| formula | case | functional | remark | Gibbs energy of reaction Δ_rG (25 °C, all partial pressures 1 bar) [eV] | Gibbs energy of reaction Δ_rG (400 °C, all partial pressures 1 bar) [eV] | Gibbs energy of reaction Δ_rG (900 °C, all partial pressures 1 bar) [eV] |
|---|---|---|---|---|---|---|
| a-Si:H with C_H = 10 at.% (simulation cell: H12Si108) | reaction Si-Si + HBr → Si-Br + H-Si of one molecule with one Si-Si bond, at one 2.43 Å bond picked for a low product, with the attacked Si bonded to 4 Si, and the leaving Si to 4 Si at angles of 62°, 91° and 119° to the bond | r2SCAN+rVV10 | this method missed its lab check on reaction energies; a learned potential made the glass; some cells of the glass have a lower form; the molecule falls apart with no barrier | -1.06 | -0.45 | 0.32 |
| amorphous phase of InGaZnO4 | reaction In-O + HCl → In-Cl + H-O of one molecule with one In-O bond, one representative 2.15 Å In–O bond, attacked In bonded to 5 O, leaving O bonded to 1 Ga, 1 Zn and 2 In at 105°, 106° and 120° to the bond | r2SCAN+rVV10 | this method missed its lab check on reaction energies; a learned potential made the glass; other bonds change too; the search is unsure in glasses with a metal; the molecule falls apart with no barrier | 1.50 | 2.11 | 2.90 |
| amorphous Si2N2O | reaction Si-N + HCl → Si-Cl + H-N of one molecule with one Si-N bond, at one 1.72 Å bond picked for a low transition state, with the attacked Si bonded to 1 O and 3 N, and the leaving N to 3 Si at angles of 87° and 122° to the bond | r2SCAN+rVV10 | this method missed its lab check on reaction energies; a learned potential made the glass; the attacked bond doesn't fully break | 0.72 | 1.32 | 2.09 |